Simulation summary

CrGaF6 (R-3) / HSE06 / average volume per atom: 12.3 Å³/atom
Ba2GaO4 (I4/mmm) / LDA / DOS near E_F (about ±0.2 eV): 1.263 states/eV per atom
NiRu₅W₂ (#38), -2% biaxial strain in the (001) plane / MS-B86bl / DOS near E_F (about ±0.2 eV): 0.601 states/eV per atom
Al5GaP5As (Pmm2), +6.75% shear strain between [001] and [010] / r²SCAN / m_e*: 0.33 m_0